DFT results

1. BaTi11O20 [No. 2]: r²SCAN+U bulk modulus 157 GPa
2. Sc2Pd2Bi [No. 127]: r2SCAN bulk modulus 101 GPa